formula  space group  system  theory  remark  result
Al₆PAs₃Sb₂  #6  neutral Li interstitial defect, 24-atom cell  HSE  -  calculated widest gap in the density of states around EF 1.440 eV; calculated ε(lowest unoccupied) − ε(highest occupied) 0.000 eV
Al₆NiRu₃  #38  neutral Ru-site vacancy (next to 9 Al, 1 Ni and 4 Ru), 30-atom cell, from the pure elements  r2SCAN-L  doubtful: it includes the strain energy of another functional's geometry  E_f 1.93 eV